DFT results

amorphous InGaZnO₄ cooled from the melt at 3 K/ps, In atom (bonded to 5 O; to 6 O without the defect; 2.75 Å from the defect) at interstitial H (charge -1; as a hydroxyl; nearest metals Ga at 2.4 Å, Ga at 2.4 Å, In at 2.6 Å, In at 2.7 Å and In at 2.9 Å) by DFT (r2SCAN) (remark: such values missed their lab check, which had only other elements; a learned potential made the glass; metals trap two of the electrons, and in HSE06 such forms are almost never as stable as charge +1) -> quadrupole coupling C_Q of ¹¹⁵In 382 MHz, field-gradient asymmetry η 0.17